When FeTa7 [I4/mmm, No. 139] is calculated with HSE06, the calculated energy gap is 0.00 eV.

When Pt5Fe [P4/mmm, No. 123] is calculated with MACE-MPA-0 (machine-learned potential), the elastic stiffness coefficient c44 is 76.43 GPa, the ν_VRH is 0.371, the longitudinal acoustic velocity (polycrystalline average) is 4.255 km/s, the S-wave velocity of the polycrystalline material is 1.924 km/s and the elastic Debye temperature θ_D is 260.8 K.

We ran PBEsol on SnZrBa2O6 [P4/mmm, No. 123] and found that its formation enthalpy is -2.90 eV/atom.

When AlAuTi [P63/mmc, No. 194] (-1.5% biaxial strain in the (10-10) plane) is calculated with PET-OMat-S (machine-learned potential), the V/N is 16.2 A^3/atom.

We ran HSE06 on PbGeSi4N8 [I-4, No. 82] and found that its V/N is 10.8 A^3/atom.

When TiV2NbO8 [P2/m] (at 7.5 GPa) is calculated with PBEsol, the D(E) averaged from about 0.4 eV below to about 0.4 eV above E_F is 0.502 states/eV per atom, the spin polarisation near the Fermi level is 80.95 % and the max. atomic spin moment m_s is 1.193 μ_B.

When Zr3C2N [Immm, No. 71] (on the lattice of Ti3C2N) is calculated with r²SCAN, the average nearest-neighbour interatomic distance is 2.147 Å and the average distance from the Zr site to its 6 nearest neighbors is 2.150 Å.

We ran HSE06 on HfAg2MgSe4 [I-4, No. 82] and found that its elastic stiffness coefficient c13 is 41.32 GPa, its elastic stiffness coefficient c33 is 56.60 GPa, its elastic stiffness coefficient c44 is 14.46 GPa, its ν_VRH is 0.386, its longitudinal acoustic velocity (polycrystalline average) is 3.330 km/s and its S-wave velocity of the polycrystalline material is 1.435 km/s.